- C₂H₄(a) → CH₂CH(a) + H(a) on the Si-terminated (111) face of NiSi₂: rev-vdW-DF2 length of the breaking C-H bond in the transition state 1.72 Å, TS imaginary mode frequency with a frozen slab (absolute value) 507 cm-1, net Bader charge of the adsorbate at the transition state -1.62 e, ΔZPE‡ (forward) -0.18 eV
- ferroelectric Pca2_1 Hf₀.₅Zr₀.₅O₂(001) film sandwiched between Ti-terminated TiN(111) electrodes under short-circuit conditions, 8 cation planes thick, ordered alloy, rock-salt TiN strained to fit the film, abrupt single-domain model, polarization counted from cubic fluorite, with 1/6 O added for each outermost cation at its top interface: spin-polarized r2SCAN+rVV10 on geometries relaxed without spin (remark: not checked against measurements) energy difference between polarization states (up minus down) 0.01 J/m^2
- hexafluorobutadiene adsorbed on Si(100)-(2×1), with one H on each dimer atom, adsorbed as the whole molecule, 0.85 per square nanometre: r2SCAN+rVV10 (remark: at best metastable, as a reacted form is lower in r2SCAN+rVV10) smallest interatomic distance between non-bonded adsorbate C and surface H atoms 2.73 Å
- gaseous carbonyl fluoride (COF2), F atom (bonded to C; one of 2 alike), one molecule in free space: PBEsol ΔSCF on r2SCAN+rVV10 geometries F 1s core ionization energy (vacuum-level reference, calibrated using one measured peak) 695.48 eV, E_B(F 1s) − E_B(F 1s, F bonded to H in HF gas) 1.17 eV
- the reaction CH2C* + O* → CHC* + OH* on Cu(111): optB88-vdW//rev-vdW-DF2 (remark: not checked against measurements) ΔE_rxn (species adsorbed separately) -0.16 eV
- cubic tantalum(IV) carbide: r2SCAN+SOC + Boltzmann transport (remark: the same calculation in r2SCAN missed its lab check; the phonons aren't converged; the mean free path is too short for Boltzmann transport to be reliable) electron mean free path λ at 295 K, from the ρλ product and the phonon-limited resistivity 3.16 nm, current-weighted electron mean free path at 295 K 3.33 nm
- amorphous SiO₂ surface with an OH density of 4.1 nm⁻², bis(cyclopentadienyl)dimethylhafnium adsorbed on a full inhibitor layer of bis(dimethylamino)dimethylsilane (bound by SiMe2(NMe2)2 + H* → SiC4H12N* + C2H7N; 2.1 per nm²), slab cell with a surface area of 1.45 nm²: ωB97M-V//r2SCAN+rVV10 (remark: not checked against measurements; one patch of a glass that a learned potential made; the slab has a lower form) molecular adsorption energy (negative if bound) -0.96 eV
- amorphous 5:1:6 indium-gallium-zinc oxide, Zn atom (bonded to 4 O; 3.30 Å from the defect) at interstitial H (charge +1; as a hydroxyl; nearest metals Zn at 2.2 Å, Zn at 2.3 Å, Zn at 2.4 Å, In at 2.8 Å and In at 2.9 Å): r²SCAN (remark: not checked against measurements; a learned potential made the glass; without the cell's charged background, about 0.2 eV higher per unit of positive charge; with the core hole its sign may differ) initial-state ΔBE(Zn 1s) vs. the Zn mean in the defect-free film 0.19 eV, ΔE_B(Zn 1s, initial state) with respect to the same site in the defect-free cell 0.06 eV
- gas-phase reaction SiH(OMe)3 → SiH(OMe)2 + OMe: r2SCAN-D4//PBE0-D3(BJ) (remark: not checked against measurements) DH_298 (bond dissociation enthalpy) 471.5 kJ/mol
- hexagonal 2H-MoSe₂ (P63/mmc) with Se sites 1% occupied by As (3.2×10²⁰ dopants/cm³), bulk layered structure, periodically repeated neutral impurities, r2SCAN+rVV10 lattice of the pure host, spin-orbit coupling not included: LAK on r2SCAN+rVV10 geometries (remark: the same calculation in HSE06 missed its lab check) conductivity effective mass of the undoped host with the same number of holes in the rigid-band model 0.944 m_e, unscreened plasma frequency ħω_p (rigid-band model of the undoped host, same hole density) 0.687 eV
- freestanding (011)-oriented ZrO₂ thin film 8 cation layers thick, cut from the ferroelectric orthorhombic Pca2_1 phase, after in-plane cell relaxation, using pre-relaxation areas, no surface passivation, c as polar axis, P+ and P− faces as cut: one-shot HSE06 on r2SCAN+rVV10 orbitals and geometries (remark: not checked against measurements) ΔE_bulk of the parent phase relative to the m-phase (P21/c) 62.4 meV per cation
- bixbyite In2O3 (space group Ia-3), Si on In's site, S6-symmetric In site, charge +1, no free-carrier scattering, 1e20 defects/cm³: r2SCAN + T-matrix and Boltzmann transport (remark: this method missed its lab check on dopants that give free carriers; the defect's scattering is probably a little low) phonon heat conductivity at a temperature of 200 K 20.3 W/m·K, phonon heat conductivity at a temperature of 400 K 9.10 W/m·K, phonon heat conductivity at a temperature of 600 K 6.11 W/m·K